First-principles data

According to PBE+D3(BJ), In8Te2Se5S (space group Pm, #6) has an E_f of -0.43 eV per atom.